First-principles data

[r2SCAN+rVV10] Ir2Si3S3 [R-3, rhombohedral], (0001) facet: ionization potential = 5.8 eV
[GW (G₀W₀@r2SCAN)] CrVO4-type indium orthophosphate [Cmcm, orthorhombic], start: r²SCAN: computed energy gap = 5.6 eV; vs lab value: band gap = 4.5 eV (orthorhombic)